First-principles data

At the r2SCAN-D4//rev-vdW-DF2 level, the sublimation Fe2(C4H14NSi2)4(s) → Fe2(C4H14NSi2)4(g) (C4H14NSi2 has SMILES C[SiH](C)[N-][SiH](C)C) (P-1 phase, molecular solid, 1 formula unit in each primitive cell) (remark: the same calculation in rev-vdW-DF2 missed its lab check on differences between like compounds; the crystal's bond lengths may be wrong, to judge by measurements) shows an enthalpy of sublimation at 298 K of 144.1 kJ/mol.

At the PBE0-D4//rev-vdW-DF2 level, solid Ti(C4H10Se)2Cl4 (C4H10Se has SMILES CC[Se]CC) (molecular crystal, sp. gr. P21/c, Z(primitive) = 4) (remark: the same calculation in rev-vdW-DF2 missed its lab check on differences between like compounds) shows an enthalpy of sublimation at 298 K of 116.2 kJ/mol.